Simulation summary

Q: What does r²SCAN give for Y_Sc in a-ScO (atomic ratio Sc:O = 40:60) (mean over sites, Fermi level at the valence band's top, against hcp Y and hcp Sc) (remark: the same calculation in HSE06 failed its lab check; a learned potential made the glass)?
A: The defect formation energy E_f in the +1 charge state is -0.06 eV, the defect formation energy E_f in the 0 charge state is 0.16 eV and the defect formation energy E_f in the -1 charge state is 4.19 eV.